RPBE run on Co3PdB2 in Fmm2, -1.5% uniaxial strain along [001] finished: density of states within about 0.2 eV of the Fermi level = 1.122 states/eV per atom, spin polarisation near the Fermi level = -57.75 %, largest spin moment on one atom = 1.065 μB
r2SCAN+D3(BJ) run on ZnCuO2 in C2/m finished: density of states within about 0.2 eV of the Fermi level = 0.559 states/eV per atom
PBEsol run on HfSiGe2 in Pm finished: density of states within about 0.2 eV of the Fermi level = 0.592 states/eV per atom, mean Fermi velocity = 4.108 10⁵ m/s
PBEsol run on SnZnCr4C2 in P-6m2 finished: density of states within about 0.2 eV of the Fermi level = 0.942 states/eV per atom, spin polarisation near the Fermi level = -3.15 %, largest spin moment on one atom = 0.586 μB
PBEsol run on Fe2RuNi in P2/m finished: density of states within about 0.2 eV of the Fermi level = 1.342 states/eV per atom, mean Fermi velocity = 2.475 10⁵ m/s, largest spin moment on one atom = 2.293 μB
PBE+D3(BJ) run on AlAsSe2Te2 in P-6m2 (remark: doubtful) finished: density of states within about 0.2 eV of the Fermi level = 0.591 states/eV per atom
LAK run on MoRu3 in Imm2, -0.75% uniaxial strain along [001] finished: density of states within about 0.2 eV of the Fermi level = 0.804 states/eV per atom, mean Fermi velocity = 5.130 10⁵ m/s
PBEsol+SOC run on SnTiS3Se, isolated sheet, in-plane strain: +2%, biaxial finished: density of states within about 0.2 eV of the Fermi level = 0.196 states/eV per atom
PBE run on CdMn3Te4 in P-3m1, at 3 GPa (remark: doubtful) finished: density of states within about 0.2 eV of the Fermi level = 0.288 states/eV per atom, spin polarisation near the Fermi level = 10.78 %
LAK run on V2HfC2Si in P3m1, (0001)-plane biaxial strain: -3.6% finished: density of states within about 0.2 eV of the Fermi level = 0.728 states/eV per atom
PBE run on ZrTiSi2 in P21/m, +1.6% biaxial strain in the (001) plane, other dimensions held finished: density of states within about 0.2 eV of the Fermi level = 0.313 states/eV per atom, energy relative to the unstrained cell = 8.372 meV/atom, mean in-plane stress, positive in tension = 5.097 GPa
PBEsol run on VTlCs2F6 in Fm-3m (remark: doubtful: the average over energy may be far from the value at the Fermi level itself, and can even change the other way) finished: density of states within about 0.2 eV of the Fermi level = 0.764 states/eV per atom
LDA run on ordered Ga2S1.5Te1.5 in C2/m finished: density of states within about 0.2 eV of the Fermi level = 0.280 states/eV per atom
vdW-DF-cx run on Ni2PdCo2Fe5 in P4/mmm, at 6 gigapascals finished: density of states within about 0.2 eV of the Fermi level = 1.159 states/eV per atom, spin polarisation near the Fermi level = -74.83 %, largest spin moment on one atom = 2.830 μB
PBE run on HfNbN2 in P4/mmm finished: density of states within about 0.2 eV of the Fermi level = 0.441 states/eV per atom, shear modulus (Hill average) = 143.5 GPa, Young's modulus (Hill average) = 369.1 GPa, elastic constant C11 = 466.6 GPa, elastic constant C12 = 277.1 GPa, elastic constant C13 = 125.3 GPa
PBE run on W2O3Se3 in Cmm2, constrained to the W2O3S3 lattice finished: density of states within about 0.2 eV of the Fermi level = 0.050 states/eV per atom
AM05 run on Nb2Se5 in I4/mmm, at 4 GPa finished: density of states within about 0.2 eV of the Fermi level = 0.465 states/eV per atom
PBE run on ordered Zr0.25Ti0.75Si in Pmm2, at 10 gigapascals finished: density of states within about 0.2 eV of the Fermi level = 0.550 states/eV per atom
PBE run on Rh3Fe3AsP2 in Pm, under uniaxial strain of +2.25% in the [010] direction finished: density of states within about 0.2 eV of the Fermi level = 0.662 states/eV per atom, spin polarisation near the Fermi level = -73.89 %, largest spin moment on one atom = 2.476 μB, energy relative to the unstrained cell = 1.749 meV/atom, uniaxial stress, positive in tension = 2.319 GPa
r2SCAN run on RuMo in P-6m2 finished: density of states within about 0.2 eV of the Fermi level = 0.844 states/eV per atom, mean Fermi velocity = 5.291 10⁵ m/s
PBE run on AlSc2Sb3 in P-6m2 finished: density of states within about 0.2 eV of the Fermi level = 0.322 states/eV per atom
WC run on RhFe3 in Fm-3m, constrained to the Fe3Al lattice finished: density of states within about 0.2 eV of the Fermi level = 0.939 states/eV per atom, mean Fermi velocity = 2.709 10⁵ m/s, spin polarisation near the Fermi level = 3.71 %, largest spin moment on one atom = 2.591 μB
PBEsol run on Zr2CSn MAX phase finished: density of states within about 0.2 eV of the Fermi level = 0.400 states/eV per atom
PBEsol run on NbTa2TiN4 in P2/m, at 3 gigapascals finished: density of states within about 0.2 eV of the Fermi level = 0.426 states/eV per atom
PBEsol run on KBTe2 in Cm, at 5 gigapascals finished: density of states within about 0.2 eV of the Fermi level = 0.321 states/eV per atom, mean Fermi velocity = 5.413 10⁵ m/s
vdW-DF run on NiRu2 in P4/nmm, (100)-plane biaxial strain: -1% finished: density of states within about 0.2 eV of the Fermi level = 1.278 states/eV per atom
r2SCAN run on VMoTe4 in P-6m2, under biaxial strain of +1.5% in the (0001) plane, other dimensions fixed finished: density of states within about 0.2 eV of the Fermi level = 0.153 states/eV per atom, spin polarisation near the Fermi level = 53.97 %, largest spin moment on one atom = 1.278 μB
PBE run on PdPtTi2Si4 in Pm, ε = +2% along [010], all other strain components zero finished: density of states within about 0.2 eV of the Fermi level = 0.448 states/eV per atom, energy relative to the unstrained cell = 3.100 meV/atom, uniaxial stress, positive in tension = 3.496 GPa
LAK run on BiPb in R-3m finished: density of states within about 0.2 eV of the Fermi level = 0.547 states/eV per atom, mean Fermi velocity = 11.33 10⁵ m/s
r2SCAN run on TaWN2 in P3m1, -2% uniaxial strain along [0001] finished: density of states within about 0.2 eV of the Fermi level = 0.657 states/eV per atom, mean Fermi velocity = 3.050 10⁵ m/s, energy relative to the unstrained cell = 4.673 meV/atom, uniaxial stress, positive in tension = -6.076 GPa
PBE run on CuBC in P-6m2 finished: density of states within about 0.2 eV of the Fermi level = 0.130 states/eV per atom
WC run on Sn4Cu2AuNi in P3m1 finished: density of states within about 0.2 eV of the Fermi level = 0.347 states/eV per atom